DFT results

Task: estimate the PBEsol on HSE06 geometries result for the complex formed by F substituting for O and S substituting for O in baddeleyite-type HfO$_{2}$ (charge 0, spin 1/2, on the O site with 3 Hf at a mean 2.08 Å and the O site with 3 Hf at a mean 2.08 Å, about C1 symmetry, nucleus: Hf with 5 O at 2.12 to 2.20 Å, 1 F at 2.30 Å and 1 S at 2.40 Å, with the most spin) (remark: this charge is never the stable one).
Answer: local spin population from Voronoi analysis 0.276 electrons

Q: What does HSE06 give for Ga on Si's site next to interstitial Mn in diamond cubic Si (Fd-3m) (charge 0, spin 2, about Cs symmetry, nucleus: Si with 3 Si at 2.35 to 2.39 Å, 1 Ga at 2.47 Å and 1 Mn at 2.70 Å, 2.7 Å from the atom with the most spin, mean of 2 alike)?
A: The local spin population from Voronoi analysis is 0.026 electrons, the spin-up minus spin-down s occupation in the atom's PAW sphere is 0.003 electrons and the atomic p spin population ρ$_{p}$ (PAW sphere) is 0.012 electrons.